Simulation summary

## AuCuTi [Imm2, #44]
DFT (r2SCAN) results
net magnetic moment: 0.00 μB per atom

## NpBaO₃ [Pnma, #62]
DFT (PBE) results
net magnetic moment: 0.60 μB per atom

## RbC₆F [P3m1, #156]
r2SCAN+rVV10 results
net magnetic moment: 0.00 μB per atom

## NHCl₄ [P-1, #2]
r2SCAN+D4 results
net magnetic moment: 0.00 μB per atom